Simulation summary

compound, symmetry, case, method, result, expt.
Zn4CaSeTe4, Imm2, -, PET-MAD-S 1.6+D3(BJ) (machine-learned potential), average volume per atom 29.3 Å³ per atom, -
wurtzite MgTe, -, -1.5% biaxial strain in the (0001) plane, HSE06, calculated Eg 3.32 eV, "unstrained MgTe (β, wurtzite, P63mc): band gap 3.49 eV (direct)"
CuCo2Hf, P4/mmm, -, rVV10, formation enthalpy -0.22 eV atom⁻¹, -
Ti4O5, I4/m, -, MACE-MPA-0 (machine-learned potential), formation enthalpy -2.83 eV atom⁻¹, -